Computed values

crystal, space group, case, functional, largest shift of a host atom [Å]
NaBi, P4/mmm, "neutral Bi interstitial, 32-atom cell", PBEsol, 1.088
SnSi5Ge6, Pm, "neutral Ge interstitial, 24-atom cell", PBE, 0.289
Ti3VO8, "P1, #1", "neutral interstitial vanadium, 36-atom supercell", PBEsol, 0.388
Si2CGe, "P3m1, #156", "neutral silicon-site vacancy (4-fold site), 36-atom supercell", PBE, 0.448
gallium(III) phosphide, "R-3m, #166", "neutral interstitial gallium, 28-atom supercell", PBE, 0.211
HfZrSe4, P-3m1, "neutral H interstitial, 24-atom cell", PBE+D3(BJ), 0.198
HfO2, P42/nmc, "neutral O vacancy, under +1% of biaxial strain in the (001) plane, 24-atom cell", PBE, 0.075
MgCd2Zn3O6, "C2, #5", "neutral interstitial cadmium, 36-atom supercell", PBE, 1.998
RbW2O6, "Fm-3m, #225", "neutral interstitial tungsten, 36-atom supercell", PBEsol, 0.151
SnOS, P213, "neutral Cu interstitial, 24-atom cell", PBEsol, 0.369
Na2PS3, "C2/m, #12", "neutral interstitial phosphorus, 36-atom supercell", PBEsol, 0.159
W5S6Se4, "Cm, #8", "neutral interstitial selenium, 30-atom supercell", PBE+D3(BJ), 0.456